According to r2SCAN, HfCuB in Cmcm has an optical absorption per unit volume of a small spherical particle in water between 400 and 700 nm of 11 μm²/μm³ and an optical absorption per unit volume of a small spherical particle in water between 700 and 1350 nm of 5.1 μm²/μm³.
According to r2SCAN, trigonal SrSn$_{2}$ intermetallic in No. 164 has an optical absorption per unit volume of a small spherical particle in water between 400 and 700 nm of 8.6 μm²/μm³ and an optical absorption per unit volume of a small spherical particle in water between 700 and 1350 nm of 2.5 μm²/μm³.
According to r2SCAN, tetragonal Mg$_{2}$Pt$_{3}$CuSi$_{4}$ (magnesium platinum copper silicide) in No. 115 has an optical absorption per unit volume of a small spherical particle in water between 400 and 700 nm of 30 μm²/μm³ and an optical absorption per unit volume of a small spherical particle in water between 700 and 1350 nm of 3.9 μm²/μm³.
According to r2SCAN, cubic Ti$_{3}$PdO (titanium palladium oxide) in No. 221 has an optical absorption per unit volume of a small spherical particle in water between 400 and 700 nm of 16 μm²/μm³ and an optical absorption per unit volume of a small spherical particle in water between 700 and 1350 nm of 4.8 μm²/μm³.
At the r2SCAN level, tetragonal CuZnS$_{2}$ (copper zinc sulfide) in No. 115 shows an optical absorption per unit volume of a small spherical particle in water between 400 and 700 nm of 12 μm²/μm³ and an optical absorption per unit volume of a small spherical particle in water between 700 and 1350 nm of 37 μm²/μm³.
According to r2SCAN, hexagonal sodium in No. 194 has an optical absorption per unit volume of a small spherical particle in water between 400 and 700 nm of 194 μm²/μm³ and an optical absorption per unit volume of a small spherical particle in water between 700 and 1350 nm of 1.1 μm²/μm³.
At the r2SCAN level, orthorhombic Ni$_{5}$Cu intermetallic in No. 65 shows an optical absorption per unit volume of a small spherical particle in water between 400 and 700 nm of 16 μm²/μm³ and an optical absorption per unit volume of a small spherical particle in water between 700 and 1350 nm of 3.4 μm²/μm³.
According to r2SCAN, tetragonal Ta$_{2}$Ru$_{3}$Ga intermetallic in No. 123 has an optical absorption per unit volume of a small spherical particle in water between 400 and 700 nm of 7.5 μm²/μm³ and an optical absorption per unit volume of a small spherical particle in water between 700 and 1350 nm of 4.6 μm²/μm³.
According to r2SCAN, orthorhombic SrAu$_{3}$Sn$_{3}$ intermetallic in No. 59 has an optical absorption per unit volume of a small spherical particle in water between 400 and 700 nm of 13 μm²/μm³ and an optical absorption per unit volume of a small spherical particle in water between 700 and 1350 nm of 3.7 μm²/μm³.
At the r2SCAN level, tetragonal La$_{2}$Zn$_{4}$SnGe$_{3}$ (lanthanum zinc tin germanide) in No. 115 shows an optical absorption per unit volume of a small spherical particle in water between 400 and 700 nm of 12 μm²/μm³ and an optical absorption per unit volume of a small spherical particle in water between 700 and 1350 nm of 4.0 μm²/μm³.
According to r2SCAN, hexagonal TiIrSi (titanium iridium silicide) in No. 189 has an optical absorption per unit volume of a small spherical particle in water between 400 and 700 nm of 11 μm²/μm³ and an optical absorption per unit volume of a small spherical particle in water between 700 and 1350 nm of 3.8 μm²/μm³.
At the r2SCAN level, tetragonal Ti$_{2}$VAuC (titanium vanadium gold carbide) in No. 123 shows an optical absorption per unit volume of a small spherical particle in water between 400 and 700 nm of 12 μm²/μm³ and an optical absorption per unit volume of a small spherical particle in water between 700 and 1350 nm of 3.8 μm²/μm³.
At the r2SCAN level, SrPdGaSn in R3m shows an optical absorption per unit volume of a small spherical particle in water between 400 and 700 nm of 24 μm²/μm³ and an optical absorption per unit volume of a small spherical particle in water between 700 and 1350 nm of 6.8 μm²/μm³.
According to r2SCAN, hexagonal Sc$_{5}$Pt$_{9}$Si$_{7}$ (scandium platinum silicide) in No. 174 has an optical absorption per unit volume of a small spherical particle in water between 400 and 700 nm of 11 μm²/μm³ and an optical absorption per unit volume of a small spherical particle in water between 700 and 1350 nm of 3.1 μm²/μm³.
According to r2SCAN, tetragonal Nb$_{5}$VIr$_{2}$ intermetallic in No. 115 has an optical absorption per unit volume of a small spherical particle in water between 400 and 700 nm of 9.6 μm²/μm³ and an optical absorption per unit volume of a small spherical particle in water between 700 and 1350 nm of 2.9 μm²/μm³.
According to r2SCAN, LaMgN3 in P-1 has an optical absorption per unit volume of a small spherical particle in water between 400 and 700 nm of 12 μm²/μm³ and an optical absorption per unit volume of a small spherical particle in water between 700 and 1350 nm of 19 μm²/μm³.